Crystal, Symmetry, System, Theory, WF [eV], measured
NaY2S3, P63/mmc, (0001) surface, r2SCAN meta-GGA, 1.64, -
monoclinic O₆W₂Zr (011), "P2₁/c, monoclinic", -, r2SCAN meta-GGA, 4.44, -
Co2AgTe, P-3m1, (0001) surface, r2SCAN meta-GGA, 4.54, -
tetragonal Hf₂Si₂Ti (100), "P4/mbm, tetragonal", -, r2SCAN meta-GGA, 3.77, -
orthorhombic CuInNiPd (011), "Pmmm, orthorhombic", no spin, r2SCAN meta-GGA, 4.37, -
orthorhombic CoGe₂Sm (105), "Immm, orthorhombic", no spin, r2SCAN meta-GGA, 3.89, -
PdAu7, I4/mmm, (116) surface, r2SCAN meta-GGA, 5.16, -
cubic Ca₃OSb (110), "Pm3̄m, cubic", -, r2SCAN meta-GGA, 3.03, -
tetragonal KRh₂Sb₂ (001), "I4/mmm, tetragonal", -, r2SCAN+rVV10, 1.44, -
orthorhombic Au₆Pd₃Sn (010), "Cmmm, orthorhombic", -, r2SCAN+rVV10, 5.16, -
tetragonal In₇Sc₅Sn₈ (131), "P4/m, tetragonal", -, r2SCAN meta-GGA, 4.01, -
hexagonal CoNi₂ (101̄0), "P6₃/mmc, hexagonal", -, r2SCAN meta-GGA, 4.87, -
Mn3Fe2Ge3, P63/mcm, (0001) surface, r2SCAN meta-GGA, 4.14, -
B2 InPd (110), -, -, r2SCAN meta-GGA, 4.55, -
hexagonal Co₂Hf (112̄0), "P6₃/mmc, hexagonal", -, r2SCAN meta-GGA, 4.41, -
cubic FeSbV (110), "F4̄3m, cubic", -, r2SCAN+rVV10, 4.58, -
monoclinic AsPZr (111̄), "C2/m, monoclinic", -, r2SCAN meta-GGA, 4.63, -
rhombohedral Co₃CuV (0001), "R3̄m, rhombohedral", -, r2SCAN meta-GGA, 4.97, -
orthorhombic GeIn₃O₆ (130), "Cmc2₁, orthorhombic", -, r2SCAN meta-GGA, 5.51, -
MnP-type NiSi (011), -, no spin, r2SCAN meta-GGA, 4.79, NiSi (Pnma): work function = 4.84 eV
hexagonal C₂Hf₄In₃ (0001), "P6̄m2, hexagonal", -, r2SCAN meta-GGA, 4.14, -
tetragonal Ag₃Al₂Cu₂Ni (001), "P4/nmm, tetragonal", no spin, r2SCAN meta-GGA, 4.23, -
orthorhombic Ac₂BaGeSe₂ (010), "Pmmn, orthorhombic", -, r2SCAN+rVV10, 3.02, -
orthorhombic Cr₂O₆Rh (010), "Cmmm, orthorhombic", -, r2SCAN meta-GGA, 6.11, -